DFT results

- beta-silicon nitride, pair made of Si-site Ge and a N-site vacancy, on the N site with 3 Si neighbours at a mean 1.74 Å, net spin 0 μB at charge -1 and 1 μB at charge -2, in a metastable form at charge -1: HSE06 hybrid DFT (remark: such values missed their lab check) emission linewidth at 0 K for hole capture by the -2 charge state 0.58 eV
- low-density a-InGaZnO₄ (ρ = 5.53 g/cm³), O atom (bonded to 1 In and 2 Ga; 3.63 Å from the defect) at an O vacancy holding two H (charge 0; as two H on metals; the missing O was bonded to 2 In and 2 Zn; nearest metals In at 2.0 Å, Zn at 2.2 Å, In at 2.3 Å, Zn at 2.5 Å and Zn at 3.5 Å): r2SCAN meta-GGA (remark: not checked against measurements; a learned potential made the glass; with the core hole its sign may differ) initial-state O 1s core-level shift (CLS) from the mean O binding energy in the defect-free film 0.05 eV, O 1s binding energy shift in the initial-state approximation, relative to the same atom without the defect -0.03 eV
- gas-phase ion-pair formation e⁻ + MoMeCl → MoMe⁺ + Cl⁻ + e⁻: ωB97M-V//ωB97X-D3(BJ) (remark: not checked against measurements) thermochemical threshold at 0 K 7.67 eV
- In impurity at the Sigma 3 (112) symmetric tilt boundary about [1-10] in bcc Mo, substituting for Mo 1.4 Å from the boundary plane, one solute atom per 0.73 nm²: r2SCAN meta-GGA (remark: this method missed its lab check) energy of the segregated solute minus that of the solute on a substitutional site in bulk Mo -0.22 eV